compound; case; method; remark; E_TS(covered) − E_TS(clean), both relative to the gas phase [eV]
the reaction MoO2I2* + Al* → MoO2I* + AlI* on Mo(321) precovered with 5.4 Al per nm²; 1.11 nm² cell; RPBE//rev-vdW-DF2; -; 1.74
splitting of adsorbed H₂ into 2 hydrogen adatoms on the (0001) surface of ruthenium precovered with 1.3 ethylcyclopentadienyl ligands per square nanometer; in-plane cell area 1.59 nm²; RPBE//rev-vdW-DF2; the clean surface's cell may differ in width; 0.19